When the La-Zn-Ga-Al compound La2Zn4GaAl3 (P-4m2) is calculated with BLYP, the density of states within about 0.4 eV of the Fermi level is 0.332 states/eV per atom.

We ran OFR2 on Ge2Pd3Pt3Si (P3) and found that its density of states within about 0.4 eV of the Fermi level is 0.208 states/eV per atom.

We ran PBEsol on Co substituting for Cu in Ti4CuGaN2 (P-6m2) (1 in 4) and found that its density of states within about 0.4 eV of the Fermi level is 0.595 states/eV per atom.

When Au substituting for Pd (site 1 of 2) in D022 VPd3 (I4/mmm) (1 in 24) is calculated with r²SCAN, the density of states within about 0.4 eV of the Fermi level is 0.811 states/eV per atom, the spin polarisation near the Fermi level is 40.41 % and the largest spin moment on one atom is 1.346 μB.

When Ca3Au2Zn2Sb4 (P-3m1) is calculated with PBEsol, the density of states within about 0.4 eV of the Fermi level is 0.127 states/eV per atom.

We ran vdW-DF2 on a neutral Te vacancy (next to 3 Cr) in indium chromium vanadium telluride (InCr3VTe8) (R3m) (supercell size: 26 atoms) and found that its density of states within about 0.4 eV of the Fermi level is 0.395 states/eV per atom, its spin polarisation near the Fermi level is 82.38 %, its net spin moment of the cell is 21.9 μB and its largest spin moment on one atom is 3.240 μB.

When Sn-site Sb in a sheet of ordered Sn0.5Ge0.5Se2 (doped with 25% antimony) is calculated with r²SCAN, the density of states within about 0.4 eV of the Fermi level is 0.182 states/eV per atom.

When Rh2PdSn (I4/mmm) is calculated with OFR2, the density of states within about 0.4 eV of the Fermi level is 1.114 states/eV per atom.

We ran HSE06 on a neutral Si vacancy in Co3GeNiSi (Pmn2_1) (supercell size: 24 atoms) and found that its density of states within about 0.4 eV of the Fermi level is 0.216 states/eV per atom, its spin polarisation near the Fermi level is 2.39 %, its net spin moment of the cell is 19.4 μB and its largest spin moment on one atom is 1.921 μB.

We ran HSE06 on HfMo3Se2Te6 (P3m1) and found that its density of states within about 0.4 eV of the Fermi level is 0.145 states/eV per atom.

When Na substituting for Al in NiAs-type AlP (P63/mmc) (1 in 24) is calculated with PBEsol (remark: doubtful), the density of states within about 0.4 eV of the Fermi level is 0.273 states/eV per atom.

When the Mg-La-Sn compound MgLaSn (P-62m) is calculated with LDA, the density of states within about 0.4 eV of the Fermi level is 0.753 states/eV per atom.

We ran vdW-DF3-opt1 on Pb substituting for Ru in NbRu2Al (Fm-3m) (1 in 16) and found that its density of states within about 0.4 eV of the Fermi level is 0.394 states/eV per atom.

We ran HISS on Si substituting for C (next to 6 Hf) in Hf2Ta4C5 (C2/m) (1 in 15) and found that its density of states within about 0.4 eV of the Fermi level is 0.230 states/eV per atom.

We ran LDA on the Zr-Co-Zn compound ZrCoZn4 (Pmma) and found that its density of states within about 0.4 eV of the Fermi level is 0.519 states/eV per atom.

We ran r²SCAN on a neutral Ni-on-Ge antisite in SrNi2Ge (P63/mmc) (32-atom cell) and found that its density of states within about 0.4 eV of the Fermi level is 0.612 states/eV per atom.

When a neutral Ir vacancy in calcium ruthenium iridium silicide (CaRuIrSi2) (I-4m2) (supercell size: 25 atoms) is calculated with r2SCAN-L, the density of states within about 0.4 eV of the Fermi level is 0.483 states/eV per atom.

When a neutral W vacancy (site 1 of 2) in tungsten chromium nitride (W3Cr2N5) (P-6m2) (supercell size: 40 atoms) is calculated with rMS-RPBEl, the density of states within about 0.4 eV of the Fermi level is 0.632 states/eV per atom.

We ran HSE06 on potassium lithium mercury fluoride (KLiHgF6) (P312) (remark: doubtful: the average over energy may be far from the value at the Fermi level itself, and can even change the other way) and found that its density of states within about 0.4 eV of the Fermi level is 0.567 states/eV per atom.

When the Ba-Pt-Zn compound BaPtZn3 (I4mm) is calculated with LDA, the density of states within about 0.4 eV of the Fermi level is 0.486 states/eV per atom.

In the lab, MnGaGe (P4/nmm) shows an ordered moment of 1.66 μB (Cu2Sb type, for Mn, M(I) site). We ran PBEsol on MnGaGe (P4/nmm) and found that its density of states within about 0.4 eV of the Fermi level is 0.590 states/eV per atom, its spin polarisation near the Fermi level is -39.13 % and its largest spin moment on one atom is 1.787 μB.

We ran HSE06 on a neutral Au vacancy in Pd-Au-Ag compound Pd6Au2Ag (C2/m) (supercell size: 36 atoms) and found that its density of states within about 0.4 eV of the Fermi level is 0.707 states/eV per atom.

When Cu-site Ir in LTO CuLa2O4 (1 out of 4) is calculated with r2SCAN+SOC, the density of states within about 0.4 eV of the Fermi level is 0.115 states/eV per atom.

When the Ca-Mg-Zr compound CaMg14Zr (P-6m2) is calculated with rSCAN, the density of states within about 0.4 eV of the Fermi level is 0.500 states/eV per atom.

We ran PBEsol on the Sc-Pt-Ga compound ScPtGa (Pnma) and found that its density of states within about 0.4 eV of the Fermi level is 0.511 states/eV per atom.

When a neutral Sc-on-Zn antisite in Sc-Rh-Zn compound Sc2RhZn (Fm-3m) (supercell size: 32 atoms) is calculated with PBEsol, the density of states within about 0.4 eV of the Fermi level is 0.777 states/eV per atom.

We ran r²SCAN on Nb-site Zr in chromium tantalum niobium carbide (Cr2TaNbC4) (R-3m) (1 out of 4) and found that its density of states within about 0.4 eV of the Fermi level is 0.357 states/eV per atom, its spin polarisation near the Fermi level is 30.58 % and its largest spin moment on one atom is 2.303 μB.

We ran r2SCAN+D3(BJ) on the neutral H interstitial in Ba-Cu-Zn-Al compound BaCuZnAl (R3m) (supercell size: 32 atoms) and found that its density of states within about 0.4 eV of the Fermi level is 0.457 states/eV per atom.

When the Zr-Ni-Ir compound ZrNiIr (Imma) is calculated with r²SCAN, the density of states within about 0.4 eV of the Fermi level is 0.944 states/eV per atom.

When a neutral Ir interstitial in La7Ir3 (P63mc) (40-atom cell) is calculated with PBEsol, the density of states within about 0.4 eV of the Fermi level is 0.992 states/eV per atom.

We ran TM on a substitutional Ni impurity in face-centered tetragonal In (1 out of 32) and found that its density of states within about 0.4 eV of the Fermi level is 0.462 states/eV per atom.

We ran r²SCAN on S-site As in a sheet of niobium sulfide (NbS2) (1 out of 24) and found that its density of states within about 0.4 eV of the Fermi level is 0.341 states/eV per atom.